DFT results

Compound	Space group	Functional	Result
ordered Mg$_{0.5}$Zn$_{0.5}$S	No. 115	r2SCAN	clamped-ion dielectric permittivity ε(∞) 4.54
AlCMn$_{3}$	No. 221	r2SCAN	fraction of the positive contribution to thermal expansion canceled by modes with negative Grüneisen parameters at room temperature (r2SCAN) 0.00 %; direction-averaged CLTE at room temperature (full QHA with r2SCAN) 8.6 ppm/K; mean linear CTE mismatch with 21 × 10⁻⁶/K at room temperature (r2SCAN) 12.6 ppm/K